Task: estimate the HSE06 result for a Ga atom occupying a Zr lattice site in monoclinic zirconia (spin magnetic moments of 3 and 2 μB in charge states +2 and +1, respectively) (remark: the same atoms are lower as another defect; the host also self-traps holes; such energies were too low in their lab check).
Answer: vertical absorption energy for exciting a valence band electron to the defect at charge +2 1.47 eV

Task: estimate the HISS result for an O vacancy neighboring a Ga atom occupying a Zn lattice site in wurtzite zinc oxide (overall spin moment 0 μB when the defect charge is +3, 1 μB when it is +2, metastable arrangement when it is +3) (remark: one charge is never the lowest (negative U); the pair isn't bound at some charges; such values missed their lab check).
Answer: vertical optical ionization energy, electron to the conduction band, initial charge state +2 3.17 eV and vertical emission energy for radiative hole capture at charge state +2 0.29 eV

Task: estimate the DD-r²SCAN result for Mg on Zn's site next to N on O's site in InGaZnO4 [P2/m] (with its cations ordered, on the O site with 2 Ga + 2 Zn neighbours at a mean 2.03 Å, net spin 1 μB at charge 0 and 0 μB at charge -1) (remark: the pair isn't bound at some charges; such values missed their lab check).
Answer: vertical optical ionization energy, electron to the conduction band, initial charge state -1 2.57 eV, vertical emission energy for radiative hole capture at charge state -1 1.51 eV and vertical absorption energy for exciting a valence band electron to the defect at charge 0 4.07 eV

Q: What does r²SCAN give for a Pd atom occupying an In lattice site in cubic indium oxide (In site type: 6 × O at mean 2.18 Å, spin polarization 0 μB at q = +1 and 1 μB at q = 0) (remark: one charge would lose its carrier to a band; such energies were too low in their lab check)?
A: The vertical optical ionization energy, electron to the conduction band, initial charge state 0 is 0.94 eV.

Q: What does HISS give for an O vacancy neighboring a Ga atom occupying a Hf lattice site in ordered Hf0.5Zr0.5O2 [Pc, no. 7] (2Hf+1Zr-coordinated O site (mean 2.11 Å), net spin polarization 1 μB in the -2 charge state and 0 μB in the -3 charge state) (remark: it has rearranged away from the named sites; such values missed their lab check)?
A: The vertical optical ionization energy, electron to the conduction band, initial charge state -3 is 1.50 eV.

Task: estimate the HISS result for a substitutional Pt dopant in C (carbon) [Fd-3m, no. 227] (spin magnetic moments of 3 and 2 μB in charge states -1 and -2, respectively) (remark: such values missed their lab check).
Answer: vertical optical ionization energy, electron to the conduction band, initial charge state -2 0.49 eV, vertical emission energy for radiative hole capture at charge state -2 5.53 eV and vertical absorption energy for exciting a valence band electron to the defect at charge -1 5.98 eV

Task: estimate the DD-r²SCAN result for an interstitial H atom neighboring a N atom occupying an As lattice site in zinc-blende gallium arsenide (overall spin moment 1 μB when the defect charge is 0, 0 μB when it is -1, metastable arrangement when it is -1) (remark: one charge would lose its carrier to a band; such values missed their lab check).
Answer: vertical optical ionization energy, electron to the conduction band, initial charge state -1 0.32 eV and vertical emission energy for radiative hole capture at charge state -1 1.03 eV

Q: What does HSE06 give for a S atom occupying an O lattice site in monoclinic gallium oxide (O site type: 3 × Ga at mean 1.91 Å, spin polarization 1 μB at q = +3 and 0 μB at q = +2) (remark: one charge is never the lowest (negative U); the host also self-traps holes; such energies were too low in their lab check)?
A: The vertical absorption energy for exciting a valence band electron to the defect at charge +3 is 1.76 eV.

Task: estimate the HISS result for a Si atom occupying an Y lattice site in bixbyite yttrium oxide (Y site surrounded by 6 O atoms averaging 2.28 Å away, m_tot(q = -1) = 0 μB, m_tot(q = -2) = 1 μB, q = -2 not in its ground-state configuration) (remark: it has rearranged away from the named sites; such values missed their lab check).
Answer: vertical optical ionization energy, electron to the conduction band, initial charge state -2 1.46 eV

Task: estimate the HSE06 result for an interstitial H atom neighboring a Ca atom occupying a Hf lattice site in monoclinic hafnium oxide (spin magnetic moments of 1 and 0 μB in charge states 0 and -1, respectively) (remark: one charge is never the lowest (negative U); the host also self-traps holes; such energies were too low in their lab check).
Answer: vertical absorption energy for exciting a valence band electron to the defect at charge 0 2.24 eV

Task: estimate the r²SCAN result for a F atom occupying an O lattice site in bixbyite scandium oxide (spin magnetic moments of 1 and 0 μB in charge states 0 and -1, respectively) (remark: one charge would lose its carrier to a band; such energies were too low in their lab check).
Answer: vertical optical ionization energy, electron to the conduction band, initial charge state -1 0.74 eV and vertical emission energy for radiative hole capture at charge state -1 3.70 eV

Task: estimate the DD-r²SCAN result for an interstitial H atom in cubic boron nitride (overall spin moment 1 μB when the defect charge is 0, 0 μB when it is -1, metastable arrangement when it is -1) (remark: such values missed their lab check).
Answer: vertical optical ionization energy, electron to the conduction band, initial charge state -1 2.19 eV and vertical emission energy for radiative hole capture at charge state -1 4.49 eV

Q: What does r²SCAN give for Zn on Al's site next to a vacancy of N in wurtzite AlN [P63mc] (net spin 1 μB at charge -1 and 0 μB at charge -2) (remark: a lower electronic state was found; one charge would lose its carrier to a band; such energies were too low in their lab check)?
A: The vertical optical ionization energy, electron to the conduction band, initial charge state -2 is 0.78 eV and the vertical emission energy for radiative hole capture at charge state -2 is 4.13 eV.

Task: estimate the r²SCAN result for an interstitial C atom neighboring a substitutional Zn dopant in silicon-I (overall spin moment 1 μB when the defect charge is -1, 0 μB when it is -2, metastable arrangement when it is -1) (remark: the same atoms are lower as another defect; such energies were too low in their lab check).
Answer: vertical optical ionization energy, electron to the conduction band, initial charge state -2 0.08 eV and vertical emission energy for radiative hole capture at charge state -2 0.69 eV

Q: What does HISS give for a S atom occupying a N lattice site neighboring a F atom occupying a N lattice site in wurtzite gallium nitride [P6_3mc, no. 186] (overall spin moment 0 μB when the defect charge is +3, 1 μB when it is +2, metastable arrangement when it is +3) (remark: one charge is never the lowest (negative U); the pair isn't bound at some charges; such values missed their lab check)?
A: The vertical optical ionization energy, electron to the conduction band, initial charge state +2 is 3.10 eV and the vertical emission energy for radiative hole capture at charge state +2 is 0.95 eV.

Q: What does HSE06 give for C on Si's site next to Ge on Si's site in β-Si3N4 [P63/m] (net spin 0 μB at charge -2 and 1 μB at charge -3, in a metastable form at charge -2) (remark: one charge is never the lowest (negative U); such energies were too low in their lab check)?
A: The vertical optical ionization energy, electron to the conduction band, initial charge state -3 is 2.12 eV and the vertical emission energy for radiative hole capture at charge state -3 is 3.65 eV.

Q: What does DD-r²SCAN give for a Cr atom occupying a Ti lattice site in anatase (titanium dioxide) (spin magnetic moments of 1 and 2 μB in charge states +3 and +2, respectively) (remark: the same atoms are lower as another defect; the spin is unsure; the host also self-traps holes; such values missed their lab check)?
A: The vertical absorption energy for exciting a valence band electron to the defect at charge +3 is 1.93 eV.

Task: estimate the HSE06 result for an interstitial H atom neighboring a C atom occupying a Si lattice site in α-quartz silica [P3_221, no. 154] (overall spin moment 1 μB when the defect charge is 0, 0 μB when it is -1, metastable arrangement when it is -1) (remark: it has rearranged away from the named sites; one charge is never the lowest (negative U); such energies were too low in their lab check).
Answer: vertical optical ionization energy, electron to the conduction band, initial charge state -1 3.72 eV and vertical emission energy for radiative hole capture at charge state -1 4.11 eV

Q: What does HISS give for an interstitial H atom in rock-salt magnesium oxide (spin magnetic moments of 0 and 1 μB in charge states +1 and 0, respectively) (remark: one charge is never the lowest (negative U); such values missed their lab check)?
A: The vertical optical ionization energy, electron to the conduction band, initial charge state 0 is 5.93 eV and the vertical emission energy for radiative hole capture at charge state 0 is 1.88 eV.

Task: estimate the r²SCAN result for a Ru atom occupying a Si lattice site in 4H-silicon carbide [P6_3mc, no. 186] (Si_h site, net magnetic moment 0 μB when the charge is 0 and 1 μB when it is -1) (remark: such energies were too low in their lab check).
Answer: vertical optical ionization energy, electron to the conduction band, initial charge state -1 0.52 eV, vertical emission energy for radiative hole capture at charge state -1 2.09 eV and vertical absorption energy for exciting a valence band electron to the defect at charge 0 2.60 eV

Q: What does HSE06 give for Y on Ca's site in CaF2 [Fm-3m] (net spin 0 μB at charge +1 and 1 μB at charge 0) (remark: one charge is never the lowest (negative U); such energies were too low in their lab check)?
A: The vertical optical ionization energy, electron to the conduction band, initial charge state 0 is 2.35 eV and the vertical emission energy for radiative hole capture at charge state 0 is 7.10 eV.

Q: What does r²SCAN give for an O vacancy in zircon-type ZrSiO4 (overall spin moment 1 μB when the defect charge is -1, 0 μB when it is -2, metastable arrangement when it is -1) (remark: the spin is unsure; a lower electronic state was found; such energies were too low in their lab check)?
A: The vertical optical ionization energy, electron to the conduction band, initial charge state -2 is 0.98 eV and the vertical emission energy for radiative hole capture at charge state -2 is 4.25 eV.

Q: What does HISS give for an interstitial Ta atom in α-alumina (overall spin moment 1 μB when the defect charge is 0, 2 μB when it is -1, metastable arrangement when it is 0) (remark: one charge is never the lowest (negative U); the spin is unsure; such values missed their lab check)?
A: The vertical optical ionization energy, electron to the conduction band, initial charge state -1 is 3.68 eV and the vertical emission energy for radiative hole capture at charge state -1 is 5.77 eV.

Task: estimate the HISS result for a F atom occupying an O lattice site in Si2N2O (disilicon dinitride oxide) [Cmc2_1, no. 36] (spin magnetic moments of 0 and 1 μB in charge states +1 and 0, respectively) (remark: one charge is never the lowest (negative U); such values missed their lab check).
Answer: vertical optical ionization energy, electron to the conduction band, initial charge state 0 5.16 eV and vertical emission energy for radiative hole capture at charge state 0 2.27 eV